rev-vdW-DF2 gives Sn₄Ca₂Se₅S (No. 65) an energy of mixing from CaSn2S3 and CaSn2Se3 in the I4/mmm structure of 2.114 meV/atom.

GGA-PBEsol gives CaSn2Se2S (Amm2) (remark: doubtful: the cell and its end members may not have kept one structure) an energy of mixing from CaSn2S3 and CaSn2Se3 in the I4/mmm structure of 5.727 meV/atom.